Simulation summary

Formula & Space group & Theory & Poisson's ratio (Hill average) & Longitudinal speed of sound in a polycrystal [km/s] & Transverse speed of sound in a polycrystal [km/s] & Elastic Debye temperature [K] \\
\hline
NbAlO4 & F-43m, #216 & BEEF-vdW & 0.397 & 7.518 & 3.102 & 361.8 \\